Calculations on pyrophanite (MnTiO3) (R-3) (transition: Néel) with PBE force theorem, mean field yield a T_N (MFA, magnetic force theorem) of 230 K.